Task: estimate the LDA result for Ti₂TaS₄Se₂ in P-3m1 (remark: doubtful: it includes the strain energy of another functional's geometry).
Answer: formation energy per atom -1.27 eV atom⁻¹

Task: estimate the rVV10 result for WMo3O12 in Pm (+1.2% biaxial strain in the (001) plane).
Answer: maximum distance from W to its first-shell neighbors 2.167 Å and strain along the (001) plane normal -1.736 %

Task: estimate the SevenNet-l3i5 (machine-learned potential) result for MgZnO2 in Fd-3m.
Answer: total-energy difference E − E(ordered R-3m) 0.129 meV atom⁻¹

Q: What does SevenNet-0 (machine-learned potential) give for hafnium titanium oxide (HfTiO₄) in I-4m2 (-2% (100) biaxial strain)?
A: The average volume per atom is 12.7 Å^3/atom.

Q: What does PBEsol give for Heusler MnNi2Sn in Fm-3m (-1% uniaxial strain along [110])?
A: The theoretical density is 9.136 g/cm^3, the mean nearest-neighbor separation is 2.576 Å, the d_min(Mn–first shell) is 2.575 Å, the maximum distance from Mn to its first-shell neighbors is 2.586 Å and the mean transverse normal strain is 0.425 %.

Experiment gives C (diamond, Fd-3m) a highest zone-centre phonon of 1332 cm⁻¹ (single crystal, T2g, Raman).
Q: What does rSCAN give for hexagonal diamond (C) (remark: without LO-TO splitting)?
A: The highest phonon wavenumber at q = 0 (without LO–TO splitting) is 1335 cm⁻¹.

Task: estimate the PBE+D3(BJ) result for WSTe in P-6m2 (uniaxial [1-100] strain of +1%).
Answer: unit cell dimension a 3.330 Å, unit cell dimension c 12.93 Å, theoretical density 9.250 g/cm^3, mean nearest-neighbor separation 2.569 Å, d_min(Te–first shell) 2.696 Å and maximum distance from Te to its first-shell neighbors 2.702 Å

Task: estimate the PBEsol result for AuAlGa intermetallic in F-43m.
Answer: average volume per atom 18.2 Å^3/atom